B3LYP-D4/C-PCM with no outer waters run on [NbO(NH₂OH)(OH)₃(H₂O)](aq), distorted octahedral, singlet, ligand bound by 1 O on N, protonated at amine N; ligand, in any protonation state: hydroxylamine finished: length of the O–H bond to the most positive H atom = 0.971 Å, vibrational zero-point energy = 287.8 kJ mol⁻¹, coordination number of the Nb center = 6
B3LYP-D4/C-PCM with no outer waters run on C₈H₅O₄⁻ anion in water, singlet, protonated at carboxyl O; ligand, in any protonation state: phthalate finished: length of the O–H bond to the most positive H atom = 0.976 Å, vibrational zero-point energy = 306.9 kJ mol⁻¹
B3LYP-D4/C-PCM with no outer waters run on aqueous [Cu(C2F3O2)(H2O)5]⁺, octahedral, doublet, ligand bound by 1 carboxyl O; ligand, in any protonation state: trifluoroacetate finished: length of the O–H bond to the most positive H atom = 0.973 Å, vibrational zero-point energy = 392.5 kJ mol⁻¹, coordination number of the Cu center = 6
B3LYP-D4/C-PCM with no outer waters run on aqueous [Cu(OH)(H₂O)₅]²⁺ ion, triplet state, octahedral geometry (remark: a ligand is largely a radical, so the oxidation state is only formal) finished: length of the O–H bond to the most positive H atom = 0.973 Å, vibrational zero-point energy = 351.8 kJ mol⁻¹, coordination number of the Cu center = 6
B3LYP-D4/C-PCM with no outer waters run on [Ba(HPO₄)(H₂O)₈](aq), capped square antiprismatic, singlet, ligand bound by 1 phosphoryl O, protonated at phosphoryl O; ligand, in any protonation state: phosphate finished: length of the O–H bond to the most positive H atom = 0.970 Å, vibrational zero-point energy = 564.0 kJ mol⁻¹, coordination number of the Ba center = 9
B3LYP-D4/C-PCM with no outer waters run on aqueous [In(H2O)6]³⁺, octahedral, singlet finished: length of the O–H bond to the most positive H atom = 0.974 Å, vibrational zero-point energy = 389.9 kJ mol⁻¹, coordination number of the In center = 6
B3LYP-D4/C-PCM with no outer waters run on aqueous [Co(C2O4)(H2O)4]⁺, octahedral, singlet, ligand bound by 2 carboxyl O; ligand, in any protonation state: oxalate finished: length of the O–H bond to the most positive H atom = 0.975 Å, vibrational zero-point energy = 345.6 kJ mol⁻¹, coordination number of the Co center = 6
B3LYP-D4/C-PCM with no outer waters run on aqueous [Ni(C2H4NO2)(H2O)4]⁺, octahedral, triplet, ligand bound by 1 O on N and 1 carbonyl O, protonated at amide N; ligand, in any protonation state: acetohydroxamate (remark: a structure keeps a stray imaginary mode) finished: length of the O–H bond to the most positive H atom = 0.971 Å, vibrational zero-point energy = 436.3 kJ mol⁻¹, coordination number of the Ni center = 6
B3LYP-D4/C-PCM with no outer waters run on aqueous [TiO(C6H4O2)(OH)2]²⁻, distorted square pyramidal, singlet, ligand bound by 2 phenolic O; ligand, in any protonation state: catecholate finished: length of the O–H bond to the most positive H atom = 0.969 Å, vibrational zero-point energy = 300.0 kJ mol⁻¹, coordination number of the Ti center = 5
B3LYP-D4/C-PCM with no outer waters run on aqueous [In(C₂H₃N₃)(OH)(H₂O)₄]²⁺ ion, octahedral, singlet, ligand bound by 1 ring N, protonated at ring N; ligand, in any protonation state: 1,2,4-triazole finished: length of the O–H bond to the most positive H atom = 0.973 Å, vibrational zero-point energy = 455.3 kJ mol⁻¹, coordination number of the In center = 6
B3LYP-D4/C-PCM with no outer waters run on aqueous [WO2F(OH)2(H2O)]⁻, distorted octahedral, singlet finished: length of the O–H bond to the most positive H atom = 0.971 Å, vibrational zero-point energy = 153.3 kJ mol⁻¹, coordination number of the W center = 6
B3LYP-D4/C-PCM with no outer waters run on aqueous species HfCl(OH)₅²⁻, singlet state, octahedral geometry finished: length of the O–H bond to the most positive H atom = 0.967 Å, vibrational zero-point energy = 159.4 kJ mol⁻¹, coordination number of the Hf center = 6
B3LYP-D4/C-PCM with no outer waters run on aqueous [CrO2Cl2(H2O)2], distorted octahedral, singlet finished: length of the O–H bond to the most positive H atom = 0.972 Å, vibrational zero-point energy = 155.2 kJ mol⁻¹, coordination number of the Cr center = 6
B3LYP-D4/C-PCM with no outer waters run on aqueous C₆H₆O₇²⁻ ion, singlet, closed by a hydrogen bond from an acidic OH to another of its oxygens, protonated at alcohol O and carboxyl O; ligand, in any protonation state: citrate finished: length of the O–H bond to the most positive H atom = 0.994 Å, vibrational zero-point energy = 329.7 kJ mol⁻¹
B3LYP-D4/C-PCM with no outer waters run on C₆H₉NO₆ dissolved in water, singlet, protonated at amine N and carboxyl O ×2; ligand, in any protonation state: nitrilotriacetate finished: length of the O–H bond to the most positive H atom = 0.978 Å, vibrational zero-point energy = 438.0 kJ mol⁻¹
B3LYP-D4/C-PCM with no outer waters run on [Cd(C₃H₂O₄)(H₂O)₆](aq), distorted capped trigonal prismatic, singlet, ligand bound by 1 carboxyl O; ligand, in any protonation state: malonate finished: length of the O–H bond to the most positive H atom = 0.971 Å, vibrational zero-point energy = 524.8 kJ mol⁻¹, coordination number of the Cd center = 7